DFT results

| Crystal | Space group | System | Theory | Enthalpy of formation [eV/atom] |
|---|---|---|---|---|
| Ca8O7(O2) | Immm, orthorhombic | spin polarization neglected | r²SCAN | -2.96 |
| CaMg2Sc2O6 | Cmcm, orthorhombic | - | r²SCAN | -3.41 |
| CaHgF4 | P4/mmm, tetragonal | - | r2SCAN+rVV10 | -2.98 |
| Ag2InGaS4 | I-4, tetragonal | - | r2SCAN+rVV10 | -0.59 |
| Sc7CrHf16N16 | Fmmm, orthorhombic | - | r²SCAN | -1.52 |
| alpha-NaFeO2-type SrHfN2 | R-3m, rhombohedral | - | r2SCANh | -1.60 |
| rhombohedral BiAlO3 | R3c, rhombohedral | - | r2SCAN+rVV10 | -2.34 |
| Y4ZnN3 | P63/mmc, hexagonal | - | r²SCAN | -1.47 |